{"compound": "InGaTe2I2", "space_group": "P1", "method": "N12-SX", "remark": "doubtful: it includes the strain energy of another functional's geometry", "mixing enthalpy with respect to C2/m InTeI and C2/m GaTeI [meV per atom]": 8.270}
{"compound": "InGa3Te4I4", "space_group": "P1", "method": "optB86b-vdW", "remark": "doubtful: it includes the strain energy of another functional's geometry", "mixing enthalpy with respect to C2/m InTeI and C2/m GaTeI [meV per atom]": 4.399}